Within BLYP+D3(BJ), a neutral F vacancy in ReO3-type AlF<sub>3</sub> (32-site supercell) is found to have a net spin magnetic moment per cell of 1 μ_B and a maximum local spin moment of 0.306 μ_B.